Computed values

r²SCAN+SOC run on trigonal Al3In3SbP2As3 [P31m], Ga_Al, 1/9 substitution (remark: doubtful: it includes the strain energy of another functional's geometry) finished: ΔE_sub = 0.39 eV
PBE run on rhombohedral silver tin selenide (AgSnSe2) [R-3m], Ga_Sn, 1/7 substitution finished: ΔE_sub = 0.09 eV
PBE+D3(BJ) run on trigonal Se [P3121], As substituting for Se, 1 in 27 (remark: doubtful: it includes the strain energy of another functional's geometry) finished: ΔE_sub = -0.09 eV
r2SCAN run on monoclinic magnesium cadmium zinc oxide (MgCd2Zn3O6) [Cm], In_Cd (site 2 of 2), 1/6 substitution finished: ΔE_sub = -0.65 eV
PET-OMat-S (machine-learned potential) run on NiAs-type TiAs [P63/mmc], Co substituting for Ti, under -0.8% of biaxial strain in the (0001) plane, 1 in 18 finished: ΔE_sub = 1.96 eV
PBE run on hafnium zirconium tantalum sulfide (HfZr2TaS8), Lu_Zr (site 1 of 2) in a sheet, 1/4 substitution (remark: doubtful: it includes the strain energy of another functional's geometry) finished: ΔE_sub = -0.48 eV
r²SCAN+D3(BJ) run on rhombohedral yttrium scandium nitride (Y3Sc4N7) [R3m], Al_Y (site 3 of 3), 1/9 substitution finished: ΔE_sub = 2.47 eV
PET-MAD-S 1.6 (machine-learned potential) run on monoclinic nickel platinum arsenide (NiPtAs4) [P2_1/c], P_As (next to 1 As, 2 Ni and 1 Pt), 1/16 substitution finished: ΔE_sub = -0.05 eV
PET-MAD-S 1.6 (machine-learned potential) run on hunchunite (PbAu2), Bi_Pb, 1/8 substitution finished: ΔE_sub = 0.14 eV
MACE-MPA-0+D3(BJ) (machine-learned potential) run on K2SnGeSb2 [P3m1], In substituting for Sn (site 1 of 2), 1 in 8 finished: ΔE_sub = 0.45 eV
r²SCAN+rVV10 run on LaIrGe [I41md], Cd substituting for Ir, 1 in 10 (remark: doubtful: it includes the strain energy of another functional's geometry) finished: ΔE_sub = 0.98 eV
PBE run on trigonal Ge5Si [P3m1], Ga_Si, 1/4 substitution finished: ΔE_sub = 0.09 eV